Sr2MnAmO6 (space group Fm-3m) was studied in r2SCAN+U shifted to the HSE06 gap, where its direct absorption at 589 nm equals 0.00 per μm and its efficiency of an ideal solar cell 0.5 μm thick by direct absorption equals 5.4 %.
Within r2SCAN shifted to the HSE06 gap, K₂YbBe₂F₈ (space group R3̄m) is found to have a direct absorption at 589 nm of 0.00 per μm and an efficiency of an ideal solar cell 0.5 μm thick by direct absorption of 0.6 %.
vacancy-ordered double perovskite cesium hexaiodotitanate was studied in r2SCAN+rVV10 shifted to the HSE06 gap, where its direct absorption at 589 nm equals 4.6 per μm and its efficiency of an ideal solar cell 0.5 μm thick by direct absorption equals 22.2 %.
Within r2SCAN+rVV10 shifted to the HSE06 gap, NaAu₃HfTe₄ (space group P4̄3m) is found to have a direct absorption at 589 nm of 5.3 per μm and an efficiency of an ideal solar cell 0.5 μm thick by direct absorption of 23.3 %.
Within r2SCAN+rVV10 shifted to the HSE06 gap, Cs2PuBr6 (space group Fm-3m) is found to have a direct absorption at 589 nm of 0.00 per μm and an efficiency of an ideal solar cell 0.5 μm thick by direct absorption of 7.8 %.
Within r2SCAN shifted to the HSE06 gap, LuAuSn (space group F-43m) is found to have a direct absorption at 589 nm of 47 per μm and an efficiency of an ideal solar cell 0.5 μm thick by direct absorption of 0.1 %.
Rb₂AgPBr₆ (space group Fm3̄m) was studied in r2SCAN+rVV10 shifted to the HSE06 gap, where its direct absorption at 589 nm equals 0.00 per μm and its efficiency of an ideal solar cell 0.5 μm thick by direct absorption equals 5.3 %.
Fr₄H₃F (space group Pm3̄m) was studied in r2SCAN+rVV10 shifted to the HSE06 gap, where its direct absorption at 589 nm equals 0.00 per μm and its efficiency of an ideal solar cell 0.5 μm thick by direct absorption equals 7.2 %.
GaMo₄Te₈ (space group F4̄3m) was studied in r2SCAN+rVV10 shifted to the HSE06 gap, where its direct absorption at 589 nm equals 11 per μm and its efficiency of an ideal solar cell 0.5 μm thick by direct absorption equals 22.4 %.
Within r2SCAN shifted to the HSE06 gap, C-type diplutonium trioxide is found to have a direct absorption at 589 nm of 32 per μm and an efficiency of an ideal solar cell 0.5 μm thick by direct absorption of 30.8 %.
Ba₂GaRuO₆ (space group Fm3̄m) was studied in r2SCAN shifted to the HSE06 gap, where its direct absorption at 589 nm equals 0.00 per μm and its efficiency of an ideal solar cell 0.5 μm thick by direct absorption equals 7.6 %.
Na₆FeH₈ (space group Fm3̄m) was studied in r2SCAN shifted to the HSE06 gap, where its direct absorption at 589 nm equals 0.00 per μm and its efficiency of an ideal solar cell 0.5 μm thick by direct absorption equals 2.1 %.
Within r2SCAN shifted to the HSE06 gap, Li₄Ge (space group P2₁3) is found to have a direct absorption at 589 nm of 70 per μm and an efficiency of an ideal solar cell 0.5 μm thick by direct absorption of 9.1 %.
ordered In₀.₂₅Ga₀.₇₅N (space group P4̄3m) was studied in r2SCAN shifted to the HSE06 gap, where its direct absorption at 589 nm equals 0.00 per μm and its efficiency of an ideal solar cell 0.5 μm thick by direct absorption equals 19.1 %.
Ba₂CuTaO₆ (space group Fm3̄m) was studied in r2SCAN shifted to the HSE06 gap, where its direct absorption at 589 nm equals 2.6 per μm and its efficiency of an ideal solar cell 0.5 μm thick by direct absorption equals 19.6 %.
Within r2SCAN shifted to the HSE06 gap, FeSi-type RuGe is found to have a direct absorption at 589 nm of 48 per μm and an efficiency of an ideal solar cell 0.5 μm thick by direct absorption of 19.1 %.